[r2SCAN meta-GGA] Si: silicon with 1 As and 1 C added, and 3 Si removed, structure d05191: energy change from the start = -0.55 eV